DFT results

We ran RS-DDH on O6Pb3Sn (No. 148) (+2% uniaxial strain along [11-20], other dimensions held) and found that its calculated minimum direct band gap is 2.362 eV.
When AgCdRbTe2 (No. 119) (on the lattice of RbNaCdTe2) is calculated with r2SCAN+D4, the calculated minimum direct band gap is 1.113 eV.
We ran evGW@r2SCAN on ordered In0.25Al0.75P0.75Sb0.25 (No. 156) (on the lattice of InGa3P3Sb) and found that its calculated minimum direct band gap is 1.520 eV.
We ran hybrid DFT (HSE06) on HfO9Sr3Ti2 (No. 164) and found that its calculated minimum direct band gap is 4.049 eV.
When Ag4InTe8Y3 (No. 12) is calculated with DFT (r2SCAN) (remark: doubtful: the gap is so narrow that the bands may be crossed or inverted), the calculated minimum direct band gap is 0.043 eV.
We ran MGGAC on α-quartz germanium oxide and found that its calculated minimum direct band gap is 4.796 eV. Measurements on it find a band gap of 6.6 eV (hexagonal, quartz type).
When AgI4Tl (No. 82) (at 3 GPa) is calculated with HISS, the calculated minimum direct band gap is 1.639 eV.
When half-Heusler GeIrNb (No. 216) is calculated with hybrid DFT (HSE06), the calculated minimum direct band gap is 2.005 eV.